{"compound": "YSc6N7", "space_group": "R-3m, No. 166", "system": "biaxially strained by -1% in the (0001) plane", "method": "GGA-PBEsol", "cell volume per atom [Å³/atom]": 11}
{"compound": "TaNbO4", "space_group": "Pmmm, No. 47", "system": "at 3 GPa", "method": "r2SCAN meta-GGA", "cell volume per atom [Å³/atom]": 12}
{"compound": "CrVSb2", "space_group": "P-3m1, No. 164", "method": "GGA-PBEsol", "cell volume per atom [Å³/atom]": 19}
{"compound": "Ti5NbC3N3", "space_group": "Cm, No. 8", "system": "-1.6% uniaxial strain parallel to [100]", "method": "r2SCAN meta-GGA", "cell volume per atom [Å³/atom]": 10}
{"compound": "spinel cobalt gallate", "method": "GGA-PBEsol", "remark": "not the ground state", "cell volume per atom [Å³/atom]": 10}
{"compound": "Mo6PtAl", "space_group": "Pm-3, No. 200", "method": "MACE-MPA-0 (machine-learned potential)", "cell volume per atom [Å³/atom]": 16}
{"compound": "HfZr2TaSi4", "space_group": "Pmm2, No. 25", "method": "PET-OMat-S (machine-learned potential)", "cell volume per atom [Å³/atom]": 18}
{"compound": "B2NP", "space_group": "P-6m2, No. 187", "method": "SevenNet-l3i5+D3(BJ) (machine-learned potential)", "remark": "doubtful: it relaxed to a cell whose proportions differ from the given one's by over 8%", "cell volume per atom [Å³/atom]": 11}
{"compound": "Pb3HfSn2O9", "space_group": "P4/mmm, No. 123", "system": "at 10 GPa", "method": "GGA-PBE", "cell volume per atom [Å³/atom]": 13}
{"compound": "Ag5NiSn2", "space_group": "Pmmn, No. 59", "system": "biaxially strained by +1.6% in the (100) plane", "method": "PET-OMat-S (machine-learned potential)", "cell volume per atom [Å³/atom]": 19}
{"compound": "Y6TeO12", "space_group": "R-3, No. 148", "method": "MACE-MPA-0 (machine-learned potential)", "cell volume per atom [Å³/atom]": 14}
{"compound": "In6P5As", "space_group": "Cm", "system": "+1% uniaxial strain along [001]", "method": "GGA-PBEsol", "cell volume per atom [Å³/atom]": 26}